First-principles data

When a surface O atom (bonded to 3 Zr, and to Ga of the adsorbate; 1.0 Å below the adsorbate-free surface's top heavy atom) beside the adsorbed product of the step O-H* + GaMe3 → O-GaMe2* + CH4 on hydroxylated (-111) surface of monoclinic ZrO2 with 4.5 bridging OH groups per nm² (adsorbed at an areal density of 0.75/nm²) is calculated with r²SCAN ΔSCF on r²SCAN+rVV10 geometries (remark: its lab check passed, but had no case like this; the product may have lower forms), the O 1s binding energy (referenced to the vacuum level of the adsorbate-free surface, calibrated to one measured line) is 534.63 eV, the O 1s binding energy shift relative to the substrate peak is -0.03 eV, the initial-state component of the O 1s binding energy shift with respect to the substrate line is -0.08 eV and the core-hole screening contribution to the O 1s BE shift relative to the substrate signal is 0.05 eV.
We ran RPBE//rev-vdW-DF2 on the surface reaction Ni(CH3)Cl_ads → NiCl_ads + CH3_ads over Ni(111) and found that its transition-state energy relative to the adsorbed reactant is 0.51 eV.
We ran finite-field PBEsol on those unreacted Si-H bonds that were held in place (7 per cell) around the step Si-H* + SiPh(OMe)3 → Si-SiPh(OMe)2* + MeOH on Si(100)-(2×1):H with one H bonded to each Si of every dimer (cell area 1.2 nm²) (remark: not checked against measurements; the product may have lower forms; each bond is taken as a local mode) and found that its total IR intensity of their stretching modes after the reaction step (electric field normal to the surface) is 70 km/mol.
We ran r2SCAN on a Zn atom (bonded to 4 O; 3.25 Å from the defect) at an O vacancy holding one H (charge +1; as H on metal; the missing O was bonded to 2 Ga and 2 Zn; nearest metals Ga at 2.2 Å, Zn at 2.4 Å, Ga at 2.4 Å, Zn at 2.6 Å and Ga at 3.5 Å) in amorphous GaZnO_x (Ga/Zn = 2/1) (remark: such values missed their lab check; a learned potential made the glass) and found that its C_Q (e²qQ/h) of ⁶⁷Zn is -24.2 MHz and its asymmetry parameter η of the electric field gradient tensor is 0.31.
We ran r2SCAN on a Zn atom (bonded to 4 O; 3.74 Å from the defect) at an O vacancy with one H 3.9 Å away (charge -1; as H on metal; the missing O was bonded to 1 Ga and 3 Zn; the metals nearest to the vacant site are Zn at 1.5 Å, Zn at 1.6 Å, Zn at 1.8 Å, Zn at 2.0 Å and Zn at 3.3 Å) in amorphous GaZnO_x (Ga/Zn = 1/2) (remark: such values missed their lab check; a learned potential made the glass; metals trap two of the electrons, and in HSE06 such forms are almost never as stable as charge +1) and found that its C_Q (e²qQ/h) of ⁶⁷Zn is -20.9 MHz and its asymmetry parameter η of the electric field gradient tensor is 0.29.
When the complex formed by aluminum incorporated on the yttrium sublattice and calcium incorporated on the yttrium sublattice in cubic yttrium(III) oxide (charge -1, on the Y site with 6 O at 2.25 to 2.33 Å, atom: O with 1 Al at 1.85 Å, 2 Y at 2.38 to 2.40 Å and 1 Ca at 2.57 Å, 1.8 Å from the defect) is calculated with r²SCAN ΔSCF (remark: such values missed their lab check), the O 1s core-electron binding energy shift (ΔCEBE) relative to the pristine lattice is -0.28 eV, the initial-state term of ΔEB(O 1s) (defective minus perfect crystal) is -0.43 eV and the final-state contribution to the O 1s core-level shift relative to the perfect crystal is 0.15 eV.
When the metathesis reaction RuHF4 + SiH4 → RuH2F3 + SiH3F in the gas phase is calculated with transition-state theory with Eckart tunneling on ωB97M-V//ωB97X-D3(BJ) (remark: not checked against measurements; needs a change of spin, so may be far slower), the base-10 logarithm of the bimolecular rate constant in cm³/(molecule·s) at 100 °C for the quartet pathway in the high-pressure limit is -19.1, the base-10 logarithm of the bimolecular rate constant in cm³/(molecule·s) at 200 °C for the quartet pathway in the high-pressure limit is -17.8, the base-10 logarithm of the bimolecular rate constant in cm³/(molecule·s) at 300 °C for the quartet pathway in the high-pressure limit is -16.9 and the base-10 logarithm of the bimolecular rate constant in cm³/(molecule·s) at 400 °C for the quartet pathway in the high-pressure limit is -16.2.
We ran r2SCAN on an O atom (bonded to 2 In and 2 Zn; 3.40 Å from the defect) at an O vacancy with one H 2.2 Å away (charge -1; as H on metal; the missing O was bonded to 2 In and 1 Zn; the metals nearest to the vacant site are Zn at 1.7 Å, In at 1.7 Å, In at 1.9 Å, Zn at 3.1 Å and Zn at 3.5 Å) in amorphous InZnO_x (In/Zn = 1/1) (remark: such values missed their lab check; a learned potential made the glass; it may ionize in a larger cell; metals trap two of the electrons, and in HSE06 such forms are almost never as stable as charge +1) and found that its C_Q(¹⁷O) is -2.28 MHz and its asymmetry parameter η of the electric field gradient tensor is 0.45.
We ran DD-r²SCAN on N on C's site next to Sn on C's site in C [Fd-3m] (in its lowest form at each charge) and found that its (-1/0) level relative to the valence band maximum is 4.01 eV, its ∂(ε(0/-1) − E_VBM)/∂P is 3 meV/GPa and its pressure coefficient of the energy separation from the (0/-1) level up to the CBM is 2 meV/GPa.
When the gas-phase ligand exchange CpMo(CO)2(allyl) + SiH2Cl2 → CpMo(CO)2H + SiHCl2CH2CHCH2 is calculated with ωB97M-V//ωB97X-D3(BJ), the Eckart tunnelling correction κ for the highest-energy TS at 100 °C is 1.1, the Eckart tunnelling correction κ for the highest-energy TS at 200 °C is 1, the Eckart tunnelling correction κ for the highest-energy TS at 300 °C is 1 and the Eckart tunnelling correction κ for the highest-energy TS at 400 °C is 1.
We ran r2SCAN on bismuth incorporated on the molybdenum sublattice in molybdenum monocarbide (MoC) [P-6m2] (remark: not checked against measurements) and found that its dissolution energy of Bi with elemental bulk Bi and Mo as reference states is 7.82 eV.
We ran DD-r²SCAN on the complex formed by nitrogen incorporated on the oxygen sublattice and yttrium incorporated on the hafnium sublattice in hafnon (hafnium orthosilicate) (most favourable atomic arrangement for each defect charge) (remark: the pair may not be bound; the supercell may bias an open shell's anisotropy; not checked against measurements) and found that its minimum eigenvalue of the elastic dipole tensor P(q = -1), electron chemical potential at the VBM (positive for a defect that expands the host) is 15.3 eV, its intermediate principal component of the defect elastic dipole in charge state -1, Fermi energy at the valence-band maximum, positive for a defect that expands the host is 17.6 eV and its P1 in the -1 charge state for EF = Ev (elastic dipole principal values ordered P1 ≥ P2 ≥ P3, positive for dilatation of the crystal) is 21.0 eV.
We ran HSE06-D3(BJ)//r²SCAN+rVV10 with a ωB97M-V cluster correction on the etch step (*O)2Si(CH3)2 + HF(g) + H2O(g) → (*O)2SiF(CH3) + CH4(g) + H2O(g) (HF replacing CH3, with H2O as the proton's relay) on amorphous SiO2 with a surface Si-CH3 density of 4.1 nm⁻² (Si site with initial bond lengths Si-O 1.64, 1.65 Å and Si-C 1.84, 1.85 Å, breaking the 1.85 Å bond, 1.45 nm² cell) (remark: not checked against measurements; one patch of a glass that a learned potential made; one site of one small amorphous model) and found that its coadsorption energy E_coads of both reactant molecules (negative = bound) is -1.03 eV.
We ran RPBE on Ru at the coherent interface of Ir(111) with Ru(0001) (1 solute per 0.77 nm², 1:1 surface unit cell match, twist angle 0°, Ru strain 0.5% and 0.5%) (remark: the same calculation in r2SCAN missed its lab check; an idealized interface, with no sites tried inside the Ru; the conductor would break within itself first) and found that its Rice-Wang ΔW_sep per solute, solute retained on the cleaved Ir surface (< 0 embrittling) is -0.14 eV.
We ran r2SCAN on F-43m GaP with [C_P] = 1.5×10²¹ cm⁻³ (6.25% of P sites) (periodic neutral impurities, r2SCAN lattice of the undoped host) (remark: the same calculation in HSE06 missed its lab check) and found that its relative change in the optical effective mass due to spin-orbit coupling for the undoped host at the same hole density in the rigid-band approximation is 3 %.
We ran ωB97M-V/C-PCM//B3LYP-D4 with no outer waters and a literature proton hydration energy on the aqueous half-reaction [Ni(HO2)(H2O2)(O2)(H2O)3] + e⁻ ⇌ [Ni(HO2)3(H2O)3]⁻ (ligand, in any protonation state: peroxide) (remark: the same calculation in ωB97M-V/SMD missed its lab check; a ligand is largely a radical, so the oxidation state is only formal) and found that its standard potential E° vs. SHE is 0.05 V.